Simulation summary

Compound, Symmetry, Theory, Result
Tb2NiMnO6, "P21/c, No. 14", "r2SCAN+U, under hydrostatic pressure", hydrostatic bulk modulus 196 GPa
ErSiO, R-3m, "r2SCAN+rVV10, under hydrostatic pressure", hydrostatic bulk modulus 122 GPa
Ba2AlGe2, P42/mmc, DFT-r2SCAN, hydrostatic bulk modulus 37 GPa; highest zone-centre vibrational wavenumber excluding the longitudinal-optical (LO) shift 290 cm^-1
Ba2YMn3O7, "Pmmm, No. 47", "r2SCAN, under hydrostatic pressure", hydrostatic bulk modulus 126 GPa
wurtzite-stannite Cu2MgSiSe4, -, "r2SCAN, under hydrostatic pressure", hydrostatic bulk modulus 65 GPa